| Compound | System | Theory | Remark | CQ(⁹⁵Mo) [MHz] |
|---|---|---|---|---|
| monoclinic ZrO2 | molybdenum dopant on a zirconium site, charge -1, spin 3/2, about C1 symmetry, nucleus: Mo with 6 O at 2.03 to 2.25 Å, part of the defect and with the most spin | r²SCAN on HSE06 geometries | not checked against measurements | -1.24 |
| GaN | molybdenum interstitial defect, charge +2, spin 1, about Cs symmetry, nucleus: Mo with 6 N at 2.08 to 2.43 Å and 5 Ga at 2.31 to 2.69 Å, part of the defect and with the most spin | r²SCAN on HSE06 geometries | not checked against measurements | 3.65 |